First-principles data

According to harmonic transition-state theory on rev-vdW-DF2, BHOC(CF$_3$)(CHC(CF$_3$)(O))_ad → hfac_ad + BH_ad at the rhodium (111) surface (hfac: hexafluoroacetylacetonate) (remark: this method missed its lab check on barriers) has a log10 of the forward rate coefficient in s⁻¹ at 200 °C of -0.9, a log10 of the forward rate coefficient in s⁻¹ at 300 °C of 1.6, a log10 of the forward rate coefficient in s⁻¹ at 400 °C of 3.4 and a log10 of the backward rate constant in site⁻¹ s⁻¹ at 300 °C and unit coverages of 7.2.

According to harmonic transition-state theory on rev-vdW-DF2, *MoOF$_3$ → *MoF$_3$ + *O over Mo(110) (remark: this method missed its lab check on barriers; the saddle has no imaginary mode on a rigid slab; an earlier saddle may be higher) has a log10 of the forward rate coefficient in s⁻¹ at 200 °C of 8.9, a log10 of the forward rate coefficient in s⁻¹ at 300 °C of 9.6, a log10 of the forward rate coefficient in s⁻¹ at 400 °C of 10.1 and a log10 of the backward rate constant in site⁻¹ s⁻¹ at 300 °C and unit coverages of 5.8.

At the harmonic transition-state theory on RPBE//rev-vdW-DF2 level, the reaction Ru(chd)(CO)3* → Ru(chd)(CO)2* + CO* on Ru(0001) precovered with 5.0 O per nm² (1.59 nm² cell, chd: 1,3-cyclohexadiene) (remark: may be too fast, as any rise to the separated fragments isn't counted) shows a log10 of the forward rate coefficient in s⁻¹ at 200 °C of 12.6, a log10 of the forward rate coefficient in s⁻¹ at 300 °C of 12.7, a log10 of the forward rate coefficient in s⁻¹ at 400 °C of 12.8 and a log10 γ (reaction probability per gas-phase collision with the surface, no blocking by the layer, 300 °C) of -6.3.

At the harmonic transition-state theory on RPBE//rev-vdW-DF2 level, SiCl$_2$N(C(CH$_3$)(NCH$_3$))(CH$_3$)* → Me-amd* + SiCl$_2$* on Ni-terminated δ-Ni$_2$Si(100) (b < a < c) (Me-amd: N,N'-dimethylacetamidinate) shows a log10 of the forward rate coefficient in s⁻¹ at 200 °C of 7.2, a log10 of the forward rate coefficient in s⁻¹ at 300 °C of 8.1, a log10 of the forward rate coefficient in s⁻¹ at 400 °C of 8.7 and a log10 of the backward rate constant in site⁻¹ s⁻¹ at 300 °C and unit coverages of 8.8.

At the harmonic transition-state theory on rev-vdW-DF2 level, dissociation of adsorbed Al(CH$_3$)ClF into adsorbed Al(CH$_3$)F and an adsorbed Cl atom on Al-terminated γ-TiAl(110) (remark: this method missed its lab check on barriers) shows a log10 of the forward rate coefficient in s⁻¹ at 200 °C of 10.2, a log10 of the forward rate coefficient in s⁻¹ at 300 °C of 10.6, a log10 of the forward rate coefficient in s⁻¹ at 400 °C of 11.0, a log10 of the backward rate constant in site⁻¹ s⁻¹ at 300 °C and unit coverages of 12.0 and a log10 of the fraction of gas-phase collisions with the surface that lead to reaction at 300 °C of 0.0.

According to harmonic transition-state theory on RPBE//rev-vdW-DF2, the reaction Ir(acac)2* + O* → Ir(CH3C(O)CC(CH3)O)(acac)* + OH* on Ir(111) (acac: acetylacetonate) (remark: the barrier may be too low, as DFT didn't follow the whole path) has a log10 of the forward rate constant in site⁻¹ s⁻¹ at 200 °C and unit coverages of -6.3, a log10 of the forward rate constant in site⁻¹ s⁻¹ at 300 °C and unit coverages of -3.1, a log10 of the forward rate constant in site⁻¹ s⁻¹ at 400 °C and unit coverages of -0.9 and a log10 of the backward rate constant in site⁻¹ s⁻¹ at 300 °C and unit coverages of -6.3.

At the harmonic transition-state theory on rev-vdW-DF2 level, the reaction H2* + I* → HI* + H* on Si-terminated hexagonal MoSi2(10-11) (remark: this method missed its lab check on barriers; the surface itself rearranges; DFT didn't follow the whole path) shows a log10 of the forward rate constant in site⁻¹ s⁻¹ at 200 °C and unit coverages of -2.0, a log10 of the forward rate constant in site⁻¹ s⁻¹ at 300 °C and unit coverages of 0.1 and a log10 of the forward rate constant in site⁻¹ s⁻¹ at 400 °C and unit coverages of 1.5.